Simulation summary

With HISS, we obtain for the Ga₅P₂As₂Sb(100) surface [C2] (4.5 Å thick film) (remark: doubtful: it includes the strain energy of another functional's geometry) a γ_surf of 1.4 J m-2.

Calculations on the NiCo₂Se₄(010) surface [C2/m] (7.1 Å thick film) with optPBE-vdW (remark: doubtful: it includes the strain energy of another functional's geometry) yield a γ_surf of 0.8 J m-2.

With MACE-MPA-0 (machine-learned potential), we obtain for the MnFe₃Co₃(112̄0) surface [R3m] (4.9 Å thick film) a γ_surf of 2.5 J m-2.

With optPBE-vdW, we obtain for the ScNbB₃(001) surface [Cmcm] (10.9 Å thick film) (remark: doubtful: it includes the strain energy of another functional's geometry) a γ_surf of 3.3 J m-2.

Calculations on the AuAsTe(110) surface [P2₁/c] (8.4 Å thick film) with DFT (LDA) (remark: doubtful: it includes the strain energy of another functional's geometry) yield a γ_surf of 0.7 J m-2.

With SOGGA, we obtain for the (110) surface of RuRhZnSn [F-43m] (6.5 Å film) (remark: doubtful: it includes the strain energy of another functional's geometry) a γ_surf of 1.9 J m-2.

With DFT-PBEsol, we obtain for the InGaAlP₃(110) surface [Cmc2₁] (7.7 Å thick film) a γ_surf of 0.7 J m-2.

With DFT-PBEsol, we obtain for the TaNb₉(110) surface [P4/mmm] (4.6 Å thick film) a γ_surf of 2.4 J m-2.

With DFT (LDA), we obtain for the (11-20) surface of RbMgIrCl6 [P312] (9.4 Å film) (remark: doubtful: it includes the strain energy of another functional's geometry) a γ_surf of 0.5 J m-2.

With DFT (LDA), we obtain for the tetragonal YOCl(100) surface (5.8 Å thick film) (remark: doubtful: it includes the strain energy of another functional's geometry) a γ_surf of 1.1 J m-2.

Calculations on the MgYTl(101̄0) surface [P6̄2m] (12.9 Å thick film) with DFT-r2SCAN yield a γ_surf of 1.3 J m-2.

With HSEsol+SOC, we obtain for the Hf₂CoSn(010) surface [P2₁/m] (5.4 Å thick film) (remark: doubtful: it includes the strain energy of another functional's geometry) a γ_surf of 1.9 J m-2.

With DFT-HSE06, we obtain for the InAuAs₂(010) surface [C2/m] (5.5 Å thick film) (remark: doubtful: it includes the strain energy of another functional's geometry) a γ_surf of 0.7 J m-2.

With PET-OMat-S (machine-learned potential), we obtain for the VPt₃(311) surface [Pm3̄m] (5.8 Å thick film) a γ_surf of 2.0 J m-2.

Calculations on the Ti₂WGe₂(101) surface [P4/mbm] (12.3 Å thick film) with DFT-PBEsol yield a γ_surf of 2.3 J m-2.

With SCAN+rVV10, we obtain for the (010) surface of Y4SnTe4 [C2/m] (6.4 Å film) (remark: doubtful: it includes the strain energy of another functional's geometry) a γ_surf of 1.0 J m-2.

With DFT-PBEsol, we obtain for the Cs₂K₂HgSb₂(112̄0) surface [R3̄m] (9.1 Å thick film) a γ_surf of 0.2 J m-2.

With r²SCAN+D3(BJ)-ATM, we obtain for the Nb₂Te₃(110) surface [P2₁/m] (9.5 Å thick film) (remark: doubtful: it includes the strain energy of another functional's geometry) a γ_surf of 1.0 J m-2.

Calculations on the (100) surface of MnPdNiGa [I-4m2] (5.7 Å film) with DFT-PBEsol yield a γ_surf of 1.9 J m-2.

With DFT-r2SCAN, we obtain for the CoPt₅Ni₆(001) surface [Immm] (5.6 Å thick film) a γ_surf of 2.2 J m-2.

Calculations on the (110) surface of Ir3ZnGa2 [P4/mmm] (6.4 Å film) with DFT-HSE06 (remark: doubtful: it includes the strain energy of another functional's geometry) yield a γ_surf of 2.0 J m-2.

With DFT-PBEsol, we obtain for the Rb₂K₂CdP₂(112̄0) surface [R3̄m] (14.5 Å thick film) a γ_surf of 0.3 J m-2.

With MACE-MPA-0 (machine-learned potential), we obtain for the V₅Cu(010) surface [Cmmm] (12.0 Å thick film) a γ_surf of 2.6 J m-2.

With DFT-PBEsol, we obtain for the ScAuIn(101̄0) surface [P6̄2m] (11.0 Å thick film) a γ_surf of 1.5 J m-2.

With DFT-PBEsol, we obtain for the (110) surface of LaAuSn [F-43m] (9.7 Å film) a γ_surf of 1.2 J m-2.

With DFT-r2SCAN, we obtain for the TiTa₆W₅(001) surface [Immm] (6.8 Å thick film) a γ_surf of 3.1 J m-2.

Calculations on the (110) surface of Zr2TaFe [P4mm] (6.6 Å film) with DFT-PBEsol yield a γ_surf of 1.9 J m-2.

With GAM, we obtain for the MoIrAl(001) surface [Imma] (11.2 Å thick film) a γ_surf of 2.5 J m-2.

With DFT-PBEsol, we obtain for the Mo₂Rh₂Pt₅(100) surface [C2/m] (12.4 Å thick film) a γ_surf of 2.5 J m-2.

With DFT-r2SCAN, we obtain for the Ni₃Sn₂(101̄1) surface [R3̄m] (17.6 Å thick film) a γ_surf of 1.2 J m-2.

Calculations on the VPt₄(101) surface [I4/m] (9.8 Å thick film) with MEAM (force field) yield a γ_surf of 2.8 J m-2.

With DFT-HSE06, we obtain for the KHg₂AlS₄(100) surface [I222] (12.8 Å thick film) a γ_surf of 0.4 J m-2.